Compound & Space group & measured & Theory & Result \\
\hline
hexagonal Li$_3$N & P6$_3$/m & Li3N (P6/mmm): density = 1.27 g/cm³ & HSE06 & computed smallest direct gap 0.29 eV; calculated density 1.42 g/cm³; energy relative to the most stable decomposition products 40 meV/atom \\
Cd10P2O4S9F4 & P1 & - & HSE06 & computed smallest direct gap 2.27 eV \\
monoclinic Li$_3$In$_3$SiTe$_4$Se$_4$ & Pc & - & r2SCAN+rVV10 & ΔH$_f$ -0.74 eV atom⁻¹ \\
cubic LiSn$_4$S$_8$ & F-43m & - & r²SCAN & total magnetic moment per atom 0.00 Bohr magnetons per atom \\